With r2SCAN, we obtain for Mg2WFe (F-43m) a volume of 15.4 Å³ per atom. Calculations on MgCuZn₃ (No. 164) with r2SCAN yield a volume of 14.7 Å³ per atom. With r2SCAN, we obtain for Co₂Ni₃ (No. 139) a volume of 10.6 Å³ per atom. Calculations on V₆SbP (No. 93) with r2SCAN yield a volume of 14.3 Å³ per atom. With r2SCAN+rVV10, we obtain for Ni₂GaSiS₄ (No. 82) a volume of 16.8 Å³ per atom. Calculations on TaAu₂ (No. 129) (treated as non-magnetic) with r2SCAN yield a volume of 17.6 Å³ per atom. With HSE06+D3, we obtain for Au₂O₃Se₃S (No. 11) a volume of 18.4 Å³ per atom. Calculations on Pt₂CuGa (No. 59) with r2SCAN yield a volume of 14.0 Å³ per atom. With r2SCAN, we obtain for Sr₅PtC₂S₂ (No. 156) a volume of 29.0 Å³ per atom. With r2SCAN+rVV10, we obtain for InGa₃Se₆ (No. 7) a volume of 25.8 Å³ per atom. Calculations on TeSO (No. 2) (treated as non-magnetic) with r2SCAN+rVV10 yield a volume of 21.3 Å³ per atom. With r2SCAN, we obtain for W₃Co₂Al (No. 123) a volume of 13.6 Å³ per atom.